Calculated properties

r2SCAN meta-GGA predicts that a (10$\bar{1}$0) slab of BaRh$_2$Sb in R$\bar{3}$m (3.9 Å thin film) has an E$_{vac}$ − E$_F$ of 2.84 eV.
rev-vdW-DF2 gives the (010) surface of Zr2IrP in P21/m (7.6 Å film) an E$_{vac}$ − E$_F$ of 4.02 eV.
AM05 gives a (110) slab of Sc$_3$AuAl$_2$ in P4/mmm (4.8 Å thin film) an E$_{vac}$ − E$_F$ of 2.88 eV.
HSE06 hybrid DFT gives a (10$\bar{1}$0) slab of Cu$_3$Al in P6$_3$/mmc (8.9 Å thin film) (remark: doubtful) an E$_{vac}$ − E$_F$ of 4.50 eV.
rMGGAC gives a (110) slab of half-Heusler MgPdSb in F$\bar{4}$3m (15.5 Å thin film) an E$_{vac}$ − E$_F$ of 4.40 eV.
HSE06 hybrid DFT predicts that a (100) slab of CoPt$_8$ in I4/mmm (4.1 Å thin film) has an E$_{vac}$ − E$_F$ of 4.84 eV.
DFT-LDA predicts that a (311) slab of nickel disilicide in Fm$\bar{3}$m (19.5 Å thin film) has an E$_{vac}$ − E$_F$ of 5.09 eV. In the lab, NiSi2 (Fm-3m) shows a work function of 5.03 eV.
r2SCAN+SOC gives the (311) surface of PtIn2 in Fm-3m (3.8 Å film) an E$_{vac}$ − E$_F$ of 3.91 eV.
DFT (PBEsol) predicts that a (110) slab of RhZnSb in F$\bar{4}$3m (4.3 Å thin film) has an E$_{vac}$ − E$_F$ of 4.41 eV.
HSEsol predicts that a (110) slab of MgZrZn$_2$ in Fm$\bar{3}$m (16.1 Å thin film) has an E$_{vac}$ − E$_F$ of 4.36 eV.
r2SCAN meta-GGA predicts that a (110)-cut slab of thorium monoantimonide (around 11 angstroms thick, outermost thorium swapped out for gadolinium) has an E$_{vac}$ − E$_F$ of 3.85 eV.
DFT (PBEsol) predicts that a (010) slab of Pt$_5$AgZn$_6$ in Cmmm (18.0 Å thin film) has an E$_{vac}$ − E$_F$ of 4.87 eV.
r2SCAN meta-GGA gives a (110) slab of TiWMoAl in F$\bar{4}$3m (6.6 Å thin film) an E$_{vac}$ − E$_F$ of 4.55 eV.
r2SCAN meta-GGA gives a (11$\bar{2}$0) slab of Ti$_4$GaC$_2$Se in P$\bar{6}$m2 (4.7 Å thin film) an E$_{vac}$ − E$_F$ of 3.90 eV.
r2SCAN+SOC gives a (10$\bar{1}$1) slab of Ru$_5$Ni$_2$ in R$\bar{3}$m (11.4 Å thin film) an E$_{vac}$ − E$_F$ of 4.74 eV.
HSE06 hybrid DFT predicts that the (010) surface of SnSeTe in Pnma (4.0 Å film) (remark: doubtful: this k-mesh is coarse for a metal) has an E$_{vac}$ − E$_F$ of 5.40 eV.
r2SCAN meta-GGA gives a (10$\bar{1}$0) slab of Nb$_2$Mn$_3$Al in P6$_3$/mmc (8.3 Å thin film) (remark: doubtful) an E$_{vac}$ − E$_F$ of 4.30 eV.
r2SCAN meta-GGA predicts that a (010)-cut slab of Y$_2$IrGe (≈8-Å-thick layer with the outermost Ir substituted by Rh, indices in the ordered crystal's lattice basis) has an E$_{vac}$ − E$_F$ of 3.51 eV.
DFT (PBEsol) gives a (001) slab of tantalum in Im$\bar{3}$m (4.9 Å thin film) an E$_{vac}$ − E$_F$ of 3.83 eV. In the lab, it shows a work function of 4.15 eV (single crystal, (001) face).
PBEsol+SOC predicts that a (111) film of MoO2 (about 8 Å thick, with S for the outermost O) has an E$_{vac}$ − E$_F$ of 5.50 eV.
DFT (PBEsol) predicts that a (110) slab of Fe$_5$Al$_4$Si in P4/mmm (6.0 Å thin film) has an E$_{vac}$ − E$_F$ of 4.83 eV.
DFT-LDA predicts that a free-standing 2D crystal of CdSn$_2$S$_3$ in Imm2 (2-layer slab) (remark: doubtful) has an E$_{vac}$ − E$_F$ of 4.22 eV.
N12-SX gives the (11-20) surface of ScInAl in P-6m2 (9.3 Å film) (remark: doubtful) an E$_{vac}$ − E$_F$ of 4.00 eV.
DFT-LDA predicts that a (11$\bar{2}$0) slab of Sc$_4$InGaN$_2$ in P$\bar{6}$m2 (8.0 Å thin film) has an E$_{vac}$ − E$_F$ of 3.03 eV.